Calculations on antipolar orthorhombic (Pbca) HfO₂ doped with 6.25 cat.% Sn (polar-phase (111) in-plane lattice, ε_∥ = +2%, this phase in its lowest-energy epitaxial orientation, single quasirandom Hf₃₀Sn₂O₆₄ supercell) with HSE06 on r2SCAN+rVV10 geometries (remark: not checked against measurements) yield an energy relative to the polar Pca21 film of 7.0 meV per formula unit.
Calculations on an O atom (neighbours In at 2.09 Å (which has 5 O), In at 2.19 Å (5 O), In at 2.25 Å (6 O)) in a-InZnO (In:Zn = 5:1) (quenched sample no. 5, free of defects) with LAK ΔSCF on r2SCAN geometries (remark: not checked against measurements; a learned potential made the glass) yield a core-level O 1s binding-energy shift (relative to its element's mean in the defect-free film) of -0.35 eV.
Calculations on a Cl atom (in Cl3Si; bonded to Si, and to Hf of the surface; one of 2 alike) of reacted SiCl4 (split into Cl3Si (on Hf and O) and Cl (with no bond to the surface)) on hydroxylated m-HfO₂(-111) with 2.3 terminal OH, 2.3 bridging OH and 2.3 H₂O per nm² (surface coverage 0.76 nm⁻²) with HSE06 ΔSCF on r2SCAN+rVV10 geometries (remark: not checked against measurements; other products may be lower) yield a core-level Cl 2p3/2 binding-energy shift (relative to Cl bonded to Si in gaseous SiCl4) of -2.60 eV.
Calculations on NH₂ on CH₃-precovered Ru(0001) (6.9 CH₃/nm²) (in-plane cell area 1.02 nm²) with rev-vdW-DF2 yield a shortest bond from adsorbate N to surface Ru of 2.07 Å and a N-H bond length within the adsorbate of 1.02 Å.
With DD-PBE0 on HSE06 geometries, we obtain for Bi on Si's site next to Se on Si's site in diamond cubic Si (space group Fd-3m) (charge 0, spin 1/2, about C3v symmetry, nucleus: Si with 4 Si at 2.35 to 2.36 Å, 3.85 Å from the atom with the most spin, mean of 3 alike) (remark: probably depends on the cell's size; the isotropic part lacks core polarization) an isotropic ²⁹Si hyperfine coupling a of -11.7 MHz and an axial ²⁹Si hyperfine coupling b (A∥ = a + 2b) of -0.73 MHz.
With DFT-r2SCAN, we obtain for the Cu-for-Sc substitution at the coincidence-type interphase boundary between (111)-oriented Al₃Sc and (0001)-oriented Ti (lowest-energy site, 1 solute per 0.87 nm², 1:4 coincidence of surface cells, 0° rotation, Ti strained -1.6% and -1.6%) (remark: an idealized interface, with no sites tried inside the Ti) a shortest Cu-Al distance from the solute of 2.73 Å, a shortest Cu-Ti distance from the solute of 2.94 Å, a Hirshfeld magnetic moment of the Cu solute of 0.00 μB and a Voronoi volume of the Cu solute of 15.8 Å³.
Calculations on an N atom (bonded to 2 C and Si) of intact adsorbed SiH(NMe2)3 on bare anatase TiO2(101) (coverage 0.86 per nm²) with PBEsol ΔSCF on r2SCAN+rVV10 geometries (remark: its lab check passed, but had no case like this; at best metastable, as a reacted form is lower) yield a core-level N 1s binding energy (from the vacuum level of the adsorbate-free surface, calibrated to one measured line) of 404.47 eV.
Calculations on a missing sulfur atom with 2 added hydrogen atoms near the monolayer-WS₂/amorphous-HfO₂ interface (within 1L WS₂, 1.5 Å away from interface no. 1) with TASK (remark: one site in one model; one charge is only metastable; its depth differs with its charge; the same calculation in HSE06 missed its lab check) yield a transition level above valence band of monolayer WS2 (0/-1) of 1.81 eV.
With HSE06//r2SCAN+rVV10, we obtain for a single Ta adatom on diamond(111) with one H on each top C atom (remark: the same calculation in r2SCAN+rVV10 missed its lab check on barriers) a hopping diffusion barrier in the easiest direction of 0.030 eV.
Calculations on bcc Mo Σ5 (210)[001] symmetrical tilt grain boundary with La impurity (most compressed Mo substitutional site, solute coverage 1/0.89 nm⁻²) with DFT-r2SCAN (remark: this method missed its lab check) yield a segregation energy from a substitutional site in bulk Mo (negative if bound) of -0.05 eV.
With DFT-PBEsol, we obtain for the band of the wag of NH2 bonded to Hf and Si (mixed with the rock of NH2 bonded to Si; Si-N stretch of NH2 bonded to Si; the lower in wavenumber of 2 such; one mode per cell) at the reacting site after the step N-H* + HfCl4 → N-HfCl3* + HCl on (101) facet of SiO₂ (α-cristobalite) terminated by NH₂ at an areal density of 4.9 nm⁻² (in-plane cell area of 1.6 nm²) (remark: not checked against measurements; one of several forms of this termination; the product may have lower forms) an infrared intensity (per cell, field normal to the surface) of 7.8 km/mol.
With DFT-r2SCAN, we obtain for La replacing Al in luzonite AlGa₃As₄ (space group P-43m) (ordered alloy) (remark: this charge state isn't settled) a distance from the La atom to its nearest neighbour, As (charge +1) of 2.79 Å, a displacement of the La atom from the lattice site (charge +1) of 0.74 Å, a distance from the La atom to its nearest neighbour, As (charge 0) of 2.78 Å and a displacement of the La atom from the lattice site (charge 0) of 1.12 Å.
Calculations on a Zn atom (bonded to 4 O; 3.56 Å from the defect) at an O vacancy holding one H (charge -1; as H on metal; the missing O was bonded to 2 In and 2 Zn; nearest metals Zn at 1.9 Å, In at 2.1 Å, In at 2.3 Å, Zn at 2.7 Å and Zn at 3.2 Å) in a-InZnO (In:Zn = 1:2) with LAK on r2SCAN geometries (remark: such values missed their lab check; a learned potential made the glass; it may ionize in a larger cell; metals trap two of the electrons, and in HSE06 such forms are almost never as stable as charge +1) yield a quadrupole coupling C_Q of ⁶⁷Zn of -15.2 MHz.
Calculations on F_i at the Sb-terminated core of the 30° Shockley partial in GaSb (space group F-43m) (Burgers vector 1/6⟨112⟩, line along ⟨110⟩, glide plane (111), core structure: glide set, with its core atoms paired along the line, one defect per 17.3 Å of line) with HSE06 on r2SCAN geometries (remark: not checked against measurements; an electronic state is unsure) yield a most stable charge state (at the core, Fermi level at mid-gap) of -1 e, a most stable charge state (in the bulk, Fermi level at mid-gap) of -1 e and a transition level above the bulk valence band (+1/-1, in the bulk) of 0.14 eV.
With CCSD(T)//ωB97X-D3(BJ), we obtain for gaseous WF4(OH) (name: tetrafluoro(hydroxo)tungsten) (remark: not checked against measurements; a ground state's spin is unsure) an adiabatic electron affinity of 1.95 eV and an anion vertical detachment energy of 2.62 eV.
With harmonic transition-state theory on rev-vdW-DF2, we obtain for the reaction Ir(EtCp)(cod)* → Ir(cyclo[CCH2CH2CHCHCH2CH2CH])(EtCp)* + H* on Ir(211) precovered with 1.1 (EtCp) per nm² (1.82 nm² cell, cod: 1,5-cyclooctadiene) (remark: this method missed its lab check on clean surfaces' barriers; the barrier may be far too high, as the path may not begin at the reactant's lowest pose; the layer rearranges into a higher form than its reference, and a lower one may exist; the search may have missed a lower arrangement of the layer; any barrier to entering the layer is left out; may be too fast, as any rise to the separated fragments isn't counted) a log10 of the reaction probability per collision from the gas (300 °C, if the layer doesn't block it) of 0.0.
Calculations on an O atom (bonded to 3 In; 3.08 Å from the defect) at an O vacancy with one H 4.4 Å away (charge +1; as H on metal; the missing O was bonded to 1 In and 2 Ga; the metals nearest to the vacant site are Ga at 2.1 Å, Ga at 2.5 Å, In at 2.7 Å, In at 3.1 Å and Ga at 3.2 Å) in a-InGaO (In:Ga = 2:1) with DFT-r2SCAN (remark: such values missed their lab check; a learned potential made the glass) yield a quadrupole coupling C_Q of ¹⁷O of -2.29 MHz and a field-gradient asymmetry η of 0.82.
With PBEsol on HSE06 geometries, we obtain for Si replacing Ge complexed with Ga replacing Ge in rutile GeO₂ (space group P4₂/mnm) (q = 0, S = 1/2, approximate Cs symmetry) a net spin on all the Ga atoms of 0.00 electrons, a net spin on all the Ge atoms of -0.03 electrons, a net spin on all the O atoms of 1.04 electrons and a net spin on all the Si atoms of -0.01 electrons.
Calculations on the gas-phase dissociation Ti(CH2tBu)Cl3⁺ → TiCl3 + CH2tBu⁺ (rearranged) with ωB97M-V//ωB97X-D3(BJ) (remark: not checked against measurements; the ion is at best metastable) yield a dissociation energy at 0 K of -0.71 eV.
With r2SCAN on HSE06 geometries, we obtain for Pt replacing Ga in wurtzite GaN (space group P6₃mc) (defect charge -1, total spin 1, approximate point group C3v) a net spin on all the Ga atoms of 0.09 electrons, a net spin on all the N atoms of 0.80 electrons and a net spin on all the Pt atoms of 1.11 electrons.
With BEEF-vdW on rescaled rev-vdW-DF2 geometries, we obtain for substitutional Mo on the Ti site 4.2 Å below the Si-terminated C49-TiSi₂(021) surface (cell axes ordered a < c < b) (remark: the same calculation in rev-vdW-DF2 missed its lab check on pure metals; the real surface would probably be partly covered by its own adatoms) a substitution energy (Mo taken from solid Mo, Ti returned to solid Ti) of 0.86 eV and a segregation energy (from the like site 4.5 Å deep, negative if this site is favored) of -0.09 eV.
With ωB97M-V//ωB97X-D3(BJ), we obtain for the gas-phase ligand exchange via proton transfer HfF₄ + HN(CH₃)₂ → Hf(N(CH₃)₂)F₃ + HF (remark: this method missed its lab check on transition metals' reaction enthalpies) a reaction enthalpy at 298 K of 103.2 kJ/mol, a Gibbs energy of reaction at 100 °C and 1 bar of 104.8 kJ/mol, a Gibbs energy of reaction at 200 °C and 1 bar of 105.7 kJ/mol, a Gibbs energy of reaction at 300 °C and 1 bar of 106.5 kJ/mol and a Gibbs energy of reaction at 400 °C and 1 bar of 107.3 kJ/mol.
Calculations on a ligand-exchange intermediate for MoH(O)₂Cl(g) + BH₃(g) → MoH₂(O)₂(g) + BH₂Cl(g) (spin multiplicity 1, containing both the breaking and the forming bonds) with ωB97M-V//ωB97X-D3(BJ) (remark: not checked against measurements) yield an enthalpy at 298 K relative to the separated reactants of -70.6 kJ/mol.
Calculations on substitutional H at the Al site 5.5 Å below the Al-terminated γ-TiAl(110) surface (indices of the four-atom cell, H sits at the side of the vacancy, whose formation is included) with r2SCAN+rVV10 on rescaled rev-vdW-DF2 geometries (remark: the same calculation in rev-vdW-DF2 missed its lab check on pure metals; the slab may have a lower magnetic state) yield a substitution energy (H taken from gaseous ½ H2, Al returned to solid Al) of 2.22 eV.
Calculations on an ordered monolayer of the carboxylic acid C11H5F17O2 (R-COOH → RCOO* + ½ H2, R = 1H,1H,2H,2H-perfluorodecyl) on bare WC(0001), ending in W with optB88-vdW on rev-vdW-DF2 geometries (remark: this kind of calculation missed its lab check; at one density or more, a carboxylate has bent over, and binds through its carbon too) yield a packing density with the lowest energy per molecule (out of 2.28, 2.73 and 3.42) of 3.42 molecules/nm².
With HISS + transition-state theory with a kT/h prefactor, we obtain for an O vacancy near the interface of Al2SiO5 on GaN(0001) (3.0 Å into the amorphous Al2SiO5 from interface 1, the Ga face, (0001), of GaN against Al2SiO5, total charge 0, reaction: the O vacancy + H2 → 2 H on its cations) (remark: one path at one site in one model; may include a change elsewhere in the stack; not checked against measurements) a log10 of the zero-point-corrected forward rate per second (at 125 °C) of 2.7, a log10 of the zero-point-corrected forward rate per second (at 400 °C) of 7.1, a log10 of the zero-point-corrected reverse rate per second (at 125 °C) of -5.2 and a log10 of the zero-point-corrected reverse rate per second (at 400 °C) of 2.4.
Calculations on an O atom (of a hydroxyl; neighbours Zn at 1.92 Å (which has 4 O), Zn at 2.07 Å (4 O), Zn at 2.09 Å (4 O); H at 0.997 Å; 1.0 Å from the defect) at interstitial H (charge +1; as a hydroxyl; nearest metals Zn at 2.3 Å, Zn at 2.4 Å, Zn at 2.5 Å, Zn at 2.7 Å and Zn at 3.0 Å) in a-GaZnO (Ga:Zn = 1:5) (broadening of 1 eV, energy axis shifted so the ZnO peak matches experiment) with r2SCAN with half a core hole (remark: not checked against measurements; a learned potential made the glass) yield a peak cross-section of the O K-edge absorption (the only peak) of 1.36 Mb.
Calculations on gaseous Al(OH)2 (name: dihydroxoaluminium) with binary-encounter-Bethe (BEB) theory on Hartree-Fock orbitals with an ωB97M-V threshold (remark: this method missed its lab check) yield a peak total electron-impact ionization cross section of 6.32 Å².
With DFT-r2SCAN, we obtain for the 36 Zn atoms in a-GaZnO (Ga:Zn = 1:1) (quenched sample no. 3, free of defects) (remark: not checked against measurements; a learned potential made the glass) a standard deviation over atoms of the initial-state Zn 1s shift of 0.37 eV, a lowest initial-state Zn 1s binding-energy shift (relative to their mean) of -0.81 eV and a highest initial-state Zn 1s binding-energy shift (relative to their mean) of 0.62 eV.
Calculations on the sublimation Mg2(C9H20NSi)4(s) → Mg2(C9H20NSi)4(g) (C9H20NSi has SMILES C[Si](C)(C)[N-]C1CCCCC1) (P-1 molecular crystal with 1 formula unit in the primitive unit cell) with rev-vdW-DF2 (remark: this method missed its lab check on differences between like compounds) yield a change in zero-point energy on sublimation of -0.1 kJ/mol.
Calculations on a H interstitial complexed with Fe replacing Ga in monoclinic Ga₂O₃ (charge 0, spin 2, on the Ga site with 6 O at a mean 2.00 Å, about C1 symmetry, nucleus: O with 2 Ga at 1.81 to 1.82 Å and 1 Fe at 1.99 Å, 1.99 Å from the atom with the most spin) with DFT-HSE06 yield a principal ¹⁷O hyperfine value (smallest in size) of -10.6 MHz, a principal ¹⁷O hyperfine value (middle in size) of -12.1 MHz, a principal ¹⁷O hyperfine value (largest in size) of -14.5 MHz and a core-polarization part of the isotropic ¹⁷O hyperfine coupling of 1.28 MHz.
Calculations on an Al vacancy complexed with Ga replacing Al in α-Al₂O₃ (space group R-3c) (-2 charge state, S = 1/2, symmetry close to C1) with PBEsol on HSE06 geometries yield a net spin on all the Al atoms of -0.01 electrons, a net spin on all the Ga atoms of 0.00 electrons and a net spin on all the O atoms of 1.01 electrons.